Simulation summary

harmonic transition-state theory on rev-vdW-DF2 run on SiHCl₃* → SiCl₃* + H* on the Mo/Si-terminated (110) surface of tetragonal MoSi₂ (remark: this method missed its lab check on barriers; the saddle is mainly another motion than the bond's breaking) finished: log10 of the forward rate constant in s⁻¹ at 200 °C = 10.7, log10 of the forward rate constant in s⁻¹ at 300 °C = 11.0, log10 of the forward rate constant in s⁻¹ at 400 °C = 11.1, log10(k_rev/s⁻¹) at 300 °C, per site at unit coverages = 10.3, base-10 logarithm of the reactive sticking coefficient at 300 °C = 0.0